DFT results

CuCo5Ru (P-6m2), [0001], [1-100] shear strain component = +2.4% | GGA-PBE | calculated band gap: 0.00 eV
Al2BP3 (C2221), C2221 ordering | PBE+D3(BJ) (remark: doubtful: it includes the strain energy of another functional's geometry) | energy relative to the I-4m2 order: -81.40 meV/atom
Sc2CH2 (I-4m2) | rSCAN | calculated band gap: 0.93 eV
CaTaNb2O6 (Amm2) | GGA-PBEsol | formation energy: -2.38 eV per atom